| formula | space group | functional | remark | result |
|---|---|---|---|---|
| rhombohedral ordered PTe0.5Se0.5 | R-3m, #166 | SevenNet-0 (machine-learned potential) | - | formation enthalpy 0.3 eV/atom |
| tetragonal ordered W0.5Mo0.5Co3 | P4/mmm, #123 | SevenNet-0 (machine-learned potential) | - | elastic tensor component C44 106.6 GPa; Poisson's ratio νH in the Hill approximation 0.364; longitudinal acoustic velocity (polycrystalline average) 5.872 km/s; transverse acoustic velocity vT in polycrystalline form 2.714 km/s; Debye temperature from elastic constants 401.8 K |
| orthorhombic NbTi2VO8 | Cmm2, #35 | revPBE | doubtful: it includes the strain energy of another functional's geometry | formation enthalpy -2.8 eV/atom |
| orthorhombic TiSi2O6 | C222, #21 | rigid-ion Morse (force field) | - | volume per atom 16 Å3/atom |